PBEsol on HSE06 geometries gives Y incorporated on the Al sublattice complexed with C incorporated on the O sublattice in α-Al2O3 (R-3c) (charge +3, spin 1/2, about C1 symmetry, nucleus: O with 3 Al at 1.81 to 1.92 Å and 1 Y at 2.48 Å, 2.6 Å from the atom with the most spin) an isotropic hyperfine interaction with the oxygen-17 nucleus of -5.98 MHz, an axial component of the ¹⁷O hyperfine tensor, (A∥ − A_iso)/2 of -3.87 MHz, a C_Q(¹⁷O) of 2.41 MHz and an integrated spin magnetization in the atom's Voronoi volume of 0.026 electrons.
r2SCAN ΔSCF on r2SCAN+rVV10 geometries predicts that an N atom (in C2H6N; bonded to 2 C, and to Ti of the surface) of the adsorbed product of the step Sn(NMe2)4 → Sn(NMe2)3* + NMe2* on TiN(100) (clean surface) (coverage 0.86 per nm²) (remark: not checked against measurements; the product may have lower forms) has a ΔE_B(N 1s), initial-state part (vs. N bound to 2 C and Sn in gas-phase Sn(NMe2)4, adsorbate-free surface WF added) of -0.72 eV.
r²SCAN predicts that a Ga vacancy near the interface of amorphous SiO2 on amorphous InGaZnO4 (2.6 Å into the amorphous InGaZnO4 from interface 1) (remark: one site in one model; shallow levels aren't counted; the defect moves or rebonds away from this site; includes a wider rearrangement of the stack) has a stable charge state at the VBM of amorphous InGaZnO4 of 2 e and a defect charge state with the Fermi level at the conduction band edge of amorphous InGaZnO4 of -3 e.
r2SCAN+rVV10 predicts that the band of the Si-O stretch of O bonded to Si and Zn (one mode per cell) at the reacting site after the step O-SiMe3* + ZnEt2 → O-ZnEt* + SiMe3Et (earlier: SiMe3(NMe2) binds at O-H and loses NMe2 as HNMe2) on low-cristobalite SiO2(101) (single-silanol coverage: 4.9 nm⁻²) (1.6 nm² cell) (remark: such values missed their lab check in r2SCAN+rVV10; the product may have lower forms) has a vibrational frequency in the harmonic approximation of 1093 1/cm and a harmonic wavenumber ν̃ of the deuterated analogue (D instead of H) of 1096 1/cm.